r2SCAN + Boltzmann transport with a constant mean free path predicts that rock-salt yttrium phosphide (crystal structure from r2SCAN) (remark: this method missed its lab check; the bands' parts of the mean Hall coefficient nearly cancel, so unequal scattering could change even its sign) has an initial slope dρ_H/dB of the ordinary Hall resistivity at 295 K (negative if electron-like) of -16.6 ×10⁻¹⁰ m³/C.
PBEsol + Boltzmann transport with a constant relaxation time predicts that MgAuGa (P6̄2m) (crystal structure from r2SCAN) (remark: the same calculation in r2SCAN missed its lab check on Hall coefficients for a constant mean free path; the mean Hall coefficient's sign depends on the scattering that is assumed) has an ordinary Hall effect (OHE) coefficient in a weak a-axis magnetic field at 295 K (negative for electrons) of 0.890 ×10⁻¹⁰ m³/C, an ordinary weak-field Hall coefficient at 295 K with the field along the c axis (negative for electron-like carriers) of 2.59 ×10⁻¹⁰ m³/C and a directional mean of the ordinary Hall coefficient for ω_cτ ≪ 1 at 295 K (R_H < 0 for electrons) of 1.46 ×10⁻¹⁰ m³/C.
LAK + Boltzmann transport with a constant relaxation time gives MgPt5As (P4/mmm) (r2SCAN structure) (remark: the same calculation in r2SCAN missed its lab check on Hall coefficients for a constant mean free path) an ordinary Hall effect (OHE) coefficient in a weak a-axis magnetic field at 295 K (negative for electrons) of 4.09 ×10⁻¹⁰ m³/C, an ordinary weak-field Hall coefficient at 295 K with the field along the c axis (negative for electron-like carriers) of 1.79 ×10⁻¹⁰ m³/C and a directional mean of the ordinary Hall coefficient for ω_cτ ≪ 1 at 295 K (R_H < 0 for electrons) of 3.32 ×10⁻¹⁰ m³/C.
PBEsol + Boltzmann transport with electron-phonon scattering predicts that tetragonal YC2 (I4/mmm) (remark: the same calculation in r2SCAN missed its lab check on Hall coefficients for a constant mean free path) has an ordinary Hall effect (OHE) coefficient in a weak a-axis magnetic field at 295 K (negative for electrons) of -2.27 ×10⁻¹⁰ m³/C, an ordinary weak-field Hall coefficient at 295 K with the field along the c axis (negative for electron-like carriers) of -2.01 ×10⁻¹⁰ m³/C, a directional mean of the ordinary Hall coefficient for ω_cτ ≪ 1 at 295 K (R_H < 0 for electrons) of -2.18 ×10⁻¹⁰ m³/C and a lattice-scattering-limited Hall mobility at 295 K based on averages over directions of 18 cm²/(V s).
r2SCAN + Boltzmann transport with a constant relaxation time predicts that Ta₂Te₃ (C2/m) (r2SCAN-optimized geometry with lattice parameters b < c < a) (remark: this method missed its lab check on Hall coefficients for a constant mean free path; without dispersion, so weakly bound layers or chains may lie too far apart; so anisotropic that a polycrystal's value can lie far from the mean) has a directional mean of the ordinary Hall coefficient for ω_cτ ≪ 1 at 295 K (R_H < 0 for electrons) of -8.11 ×10⁻¹⁰ m³/C.
r2SCAN + Boltzmann transport with a constant relaxation time gives Ca₄Ni₄Ge₃ (Cmcm) (r2SCAN-optimized geometry with lattice parameters a < b < c) (remark: this method missed its lab check on Hall coefficients for a constant mean free path; so anisotropic that a polycrystal's value can lie far from the mean) an ordinary Hall effect (OHE) coefficient in a weak a-axis magnetic field at 295 K (negative for electrons) of -15.8 ×10⁻¹⁰ m³/C, a low-field ordinary Hall constant at 295 K for a field applied along the b direction (positive if hole-like) of 1.94 ×10⁻¹⁰ m³/C, an ordinary weak-field Hall coefficient at 295 K with the field along the c axis (negative for electron-like carriers) of 0.934 ×10⁻¹⁰ m³/C and a directional mean of the ordinary Hall coefficient for ω_cτ ≪ 1 at 295 K (R_H < 0 for electrons) of -4.30 ×10⁻¹⁰ m³/C.
r2SCAN with spin–orbit coupling + Boltzmann transport with a constant mean free path predicts that Pd5AgP (P4/mmm) (r2SCAN structure) (remark: the same calculation in r2SCAN missed its lab check) has an ordinary Hall effect (OHE) coefficient in a weak a-axis magnetic field at 295 K (negative for electrons) of -2.51 ×10⁻¹⁰ m³/C, an ordinary weak-field Hall coefficient at 295 K with the field along the c axis (negative for electron-like carriers) of -0.369 ×10⁻¹⁰ m³/C and a directional mean of the ordinary Hall coefficient for ω_cτ ≪ 1 at 295 K (R_H < 0 for electrons) of -1.79 ×10⁻¹⁰ m³/C.
HSE06 + Boltzmann transport with a constant relaxation time gives YIrGe (Pnma) (r2SCAN cell and atomic positions, with c > a > b) (remark: the same calculation in r2SCAN missed its lab check on Hall coefficients for a constant mean free path; the mean Hall coefficient's sign depends on the scattering that is assumed) an ordinary Hall effect (OHE) coefficient in a weak a-axis magnetic field at 295 K (negative for electrons) of 10.4 ×10⁻¹⁰ m³/C, a low-field ordinary Hall constant at 295 K for a field applied along the b direction (positive if hole-like) of 5.44 ×10⁻¹⁰ m³/C, an ordinary weak-field Hall coefficient at 295 K with the field along the c axis (negative for electron-like carriers) of -2.40 ×10⁻¹⁰ m³/C and a directional mean of the ordinary Hall coefficient for ω_cτ ≪ 1 at 295 K (R_H < 0 for electrons) of 4.49 ×10⁻¹⁰ m³/C.
r2SCAN with spin–orbit coupling + Boltzmann transport with a constant relaxation time gives LaRh (Cmcm) (r2SCAN structure, axes a < c < b) (remark: the same calculation in r2SCAN missed its lab check on Hall coefficients for a constant mean free path) an ordinary Hall effect (OHE) coefficient in a weak a-axis magnetic field at 295 K (negative for electrons) of -4.99 ×10⁻¹⁰ m³/C, a low-field ordinary Hall constant at 295 K for a field applied along the b direction (positive if hole-like) of 7.34 ×10⁻¹⁰ m³/C, an ordinary weak-field Hall coefficient at 295 K with the field along the c axis (negative for electron-like carriers) of -29.3 ×10⁻¹⁰ m³/C and a directional mean of the ordinary Hall coefficient for ω_cτ ≪ 1 at 295 K (R_H < 0 for electrons) of -9.00 ×10⁻¹⁰ m³/C.
r2SCAN with spin–orbit coupling + Boltzmann transport with a constant mean free path predicts that BaCu₂As₂ (I4/mmm) (crystal structure from r2SCAN) (remark: the same calculation in r2SCAN missed its lab check) has an ordinary Hall effect (OHE) coefficient in a weak a-axis magnetic field at 295 K (negative for electrons) of 0.982 ×10⁻¹⁰ m³/C, an ordinary weak-field Hall coefficient at 295 K with the field along the c axis (negative for electron-like carriers) of 1.15 ×10⁻¹⁰ m³/C and a directional mean of the ordinary Hall coefficient for ω_cτ ≪ 1 at 295 K (R_H < 0 for electrons) of 1.04 ×10⁻¹⁰ m³/C.
HSE06 + Boltzmann transport with a constant relaxation time gives Ni5Ga3 (Cmmm) (r2SCAN structure, axes c < a < b) (remark: the same calculation in r2SCAN missed its lab check on Hall coefficients for a constant mean free path; a component's sign depends on the scattering that is assumed) an ordinary Hall effect (OHE) coefficient in a weak a-axis magnetic field at 295 K (negative for electrons) of -0.269 ×10⁻¹⁰ m³/C, a low-field ordinary Hall constant at 295 K for a field applied along the b direction (positive if hole-like) of -1.93 ×10⁻¹⁰ m³/C, an ordinary weak-field Hall coefficient at 295 K with the field along the c axis (negative for electron-like carriers) of -0.048 ×10⁻¹⁰ m³/C and a directional mean of the ordinary Hall coefficient for ω_cτ ≪ 1 at 295 K (R_H < 0 for electrons) of -0.749 ×10⁻¹⁰ m³/C.
PBEsol + Boltzmann transport with a constant relaxation time predicts that Nb3Si2 (P4/mbm) (r2SCAN structure) (remark: the same calculation in r2SCAN missed its lab check on Hall coefficients for a constant mean free path) has an ordinary Hall effect (OHE) coefficient in a weak a-axis magnetic field at 295 K (negative for electrons) of -4.13 ×10⁻¹⁰ m³/C, an ordinary weak-field Hall coefficient at 295 K with the field along the c axis (negative for electron-like carriers) of -5.22 ×10⁻¹⁰ m³/C and a directional mean of the ordinary Hall coefficient for ω_cτ ≪ 1 at 295 K (R_H < 0 for electrons) of -4.49 ×10⁻¹⁰ m³/C.